| Formula | Space group | measured | Theory | Theoretical density [g/cm³] | Atomisation energy per atom [eV per atom] | Total DOS at the Fermi energy [per eV per atom] |
|---|---|---|---|---|---|---|
| CuTe (copper(II) telluride) | P6_3/mmc | CuTe (Pmmn): cohesive energy 578 kJ/mol (heats of formation); CuTe (orthorhombic, Pmmn): density 7.09 g/cm³ (298 K) | r²SCAN | 7.74 | 3.06 | 0.49 |